A complex of titanium at the hafnium position and hydrogen in an interstitial position (Ti$_\text{Hf}$–H$_\text{i}$) in polar orthorhombic hafnium(IV) oxide in Pca2$_{1}$, no. 29 (q = 0, S = 1/2, approximately C1 symmetry) was studied in DFT-HSE06 (remark: the electron may be partly the host's own), where its total net spin on hydrogen atoms equals 0.01 electrons, its total net spin on hafnium atoms equals 0.01 electrons, its total net spin on oxygen atoms equals 0.07 electrons and its total net spin on titanium atoms equals 0.91 electrons.
Within r2SCAN on HSE06 geometries, a complex of lanthanum at the hafnium position and hydrogen in an interstitial position (La$_\text{Hf}$–H$_\text{i}$) in hafnon (hafnium(IV) silicate) (q = +1, S = 1/2, approximately C1 symmetry) (remark: the defect's images may have set the spin's place) is found to have a total net spin on hydrogen atoms of 0.00 electrons, a total net spin on hafnium atoms of -0.02 electrons, a total net spin on lanthanum atoms of 0.01 electrons, a total net spin on oxygen atoms of 1.03 electrons and a total net spin on silicon atoms of -0.01 electrons.
A complex of scandium at the hafnium position and hydrogen in an interstitial position (Sc$_\text{Hf}$–H$_\text{i}$) in ordered Hf$_{0.5}$Zr$_{0.5}$O$_{2}$ in Pc, no. 7 (polar orthorhombic phase, alternating Hf/Zr (001) layers, charge state +1, S = 1/2, approximately C1 symmetry) was studied in r2SCAN on HSE06 geometries, where its total net spin on hydrogen atoms equals 0.00 electrons, its total net spin on hafnium atoms equals -0.01 electrons, its total net spin on oxygen atoms equals 1.04 electrons, its total net spin on scandium atoms equals -0.01 electrons and its total net spin on zirconium atoms equals -0.02 electrons.